Simulation summary

Ga3PAsSb (P3m1)
functional: MS2
theoretical VBM–CBM gap: 0.00 eV